Simulation summary

Task: estimate the Stillinger-Weber (force field) result for Hg4CdSe2Te3 [Imm2].
Answer: mean atomic volume 31.4 Å3/atom